formula  symmetry  case  theory  remark  result
(11-20) ordered Na0.5Li0.5BeP surface  No. 164  9.1 Å thick film  DFT-LDA  -  theoretical band gap 1.30 eV
Cu4MnPd4  -  (110)-cut slab, thickness t ≈ 11 Å (ordered-cell indices), Ag substitution at the outermost Cu sites  HSE06 hybrid DFT  -  total magnetic moment per atom 0.52 μB per atom
AgMnS4Zn2  No. 121  Zn-site Ga (GaZn), site fraction 1/8  r2SCAN meta-GGA  -  a-axis lattice constant 5.402 angstrom; cell parameter along the c axis 11.34 angstrom; doped-site bond distance d_avg, averaged over the 4 nearest neighbours 2.298 angstrom; lattice volume change on a per-atom basis 0.598 %
GaNbPt6  No. 123  neutral Pt-on-Ga antisite (PtGa), 32-atom simulation cell, with respect to the elemental phases  MS-B86bl  doubtful: it includes the strain energy of another functional's geometry  energy of formation 1.80 eV
stannite Ag2CdGeSe4  -  -  r2SCAN meta-GGA  -  a-axis lattice constant 5.895 angstrom; cell parameter along the c axis 12.18 angstrom
(110) Cu2HfS3 surface  No. 12  10.8 Å thick film  r2SCAN meta-GGA  -  CBM depth below vacuum 4.43 eV
ordered Hf0.75Ti0.25TaSi  No. 38  -  BEEF-vdW  -  average DOS within approximately ±0.4 eV of the Fermi level 0.549 states/eV per atom; TaTiSi–HfTaSi mixing energy (P4/mbm endmembers as reference) 5.472 meV per atom
ordered Sc0.25In0.5Al0.25N  No. 160  -  DFT (PBEsol)  -  bulk elastic modulus 204 GPa